We ran r²SCAN on Ca3CdO4 [No. 65] and found that its ρ is 4.55 g/cm^3, its decomposition energy ΔEd (compound minus competing phases) is 1 meV/atom and its atomisation energy per atom is 5.07 eV atom⁻¹.
When V2MnGa [Immm] is calculated with r²SCAN, the enthalpy of formation is -0.25 eV atom⁻¹.
When KV3Se3 [No. 11] is calculated with r²SCAN, the theoretical bandgap is 0.00 eV.
When TiGa6 [No. 139] (double counting: fixed, bands: r2scan, kelvin: 600) is calculated with r2SCAN+DMFT at 600 K with a fixed double counting, paramagnetic, the energy gap from paramagnetic DMFT is 0.0 eV, the DMFT mass renormalization is 1.07, the DMFT Sommerfeld coefficient per mole of formula units is 7.1 mJ/(mol K²), the largest long-lived local moment of the paramagnet along a single axis from dynamical mean-field theory is 0.11 μ_B and the largest instantaneous local magnetic moment along one axis from DMFT is 1.61 μ_B.
We ran r2SCAN+rVV10 on double perovskite Ba2InTaO6 and found that its ρ is 7.80 g/cm^3, its decomposition energy ΔEd (compound minus competing phases) is -78 meV/atom and its atomisation energy per atom is 6.31 eV atom⁻¹.
We ran r²SCAN on Mn4N3(100) [No. 139] and found that its E_vac − EF is 3.51 eV.
When LuInO3(11-20) [No. 185] is calculated with r²SCAN, the surface energy γ is 1.04 J m⁻².
When Cu2MnI4(101) [No. 121] is calculated with r²SCAN, the surface energy γ is 0.11 J m⁻².
We ran r2SCAN+U on TmCrF6(100) [No. 225] and found that its surface energy γ is 0.75 J m⁻².
When Ca2AsI [No. 166] is calculated with r2SCAN+rVV10, the magnetic moment is 0.00 μB/atom.
We ran r²SCAN on ThMnSi2 [No. 63] and found that its atomic volume is 18.4 A^3/atom.
When Al3BC3 [No. 194] is calculated with AFQMC on the volume (with the RPA's size correction), the AFQMC bulk modulus is 160 GPa, the volume from auxiliary-field quantum Monte Carlo is 11.46 A^3/atom and the relative AFQMC correction to the equilibrium volume is 0.9 %. Experimentally, Al3BC3 (phase not stated) has a bulk modulus of 123 GPa (ceramic).
We ran r2SCAN+rVV10 on Sr2NiGa [No. 160] and found that its bulk modulus B0 is 26 GPa.
When PbBi4Te7 [P-3m1] is calculated with r2SCAN+rVV10, the shear modulus G is 19 GPa and the tensile modulus is 48 GPa.
We ran r²SCAN on Cr9CoB6 [No. 87] and found that its shear modulus G is 192 GPa and its tensile modulus is 439 GPa.
When Cs2CoO3 [Cmce] is calculated with the RPA on the spins' coupling (on r2SCAN+U's orbitals), the energy of antiparallel relative to parallel spins in the random phase approximation is -227 meV per magnetic atom and the exchange coupling J through a single anion (RPA) is -113.7 meV.